{"formula": "Sr₅P₃F", "sg": "No. 193", "xc": "r2SCAN and r2SCAN+rVV10", "remark": "has imaginary modes", "static relative permittivity": 40.4}
{"formula": "gamma-barium pentafluoroaluminate", "xc": "r2SCAN", "static relative permittivity": 10.6}